Formula	Space group	Case	experimental value	Theory	Remark	Result
Hf2NbC2N	I4mm	on the lattice of Hf2ZrC2N	-	rev-vdW-DF2	-	average DOS within approximately ±0.2 eV of the Fermi level 0.302 states/eV per atom
D019 Ni3Zr	P63/mmc	-	density = 8.3 g/cm³, a = 5.327, c = 4.321 Å (Ni3Sn type, powder, X-ray diffraction)	GGA-PBEsol	-	density 8.791 g/cm3; average nearest-neighbor distance ⟨dNN⟩ 2.493 angstrom; length of lattice vector a 5.236 angstrom; unit-cell parameter c 4.253 angstrom; average nearest-neighbor distance at the 12-coordinate Zr site 2.643 angstrom
CaGe	Cmcm	-	-	GGA-PBEsol	-	ρ(300 K) 34.0 μΩ·cm
calcite calcium carbonate	R-3c	uniaxial [0001] strain of +3%, laterally clamped	-	PET-OMAD-S (machine-learned potential)	-	strain energy 2.786 meV atom⁻¹; applied uniaxial stress (σ > 0 for tension) 2.393 GPa
AlBPSb	P3m1	P = 9 GPa	-	GGA-PBEsol	without LO-TO splitting	maximum zone-center phonon frequency (no LO-TO splitting) 723 cm-1
NbCu3	Pm-3m	-	-	GGA-PBEsol	-	cell volume per atom 13.4 Å3/atom
tetragonal zirconium dihydride	-	-2.4% strain applied along the [100] axis	-	GGA-PBEsol	-	ρ(300 K) 16.7 μΩ·cm
Hf2RuC	P6_3/mmc	-	-	GGA-PBE	doubtful: it includes the strain energy of another functional's geometry	E_form -0.58 eV atom⁻¹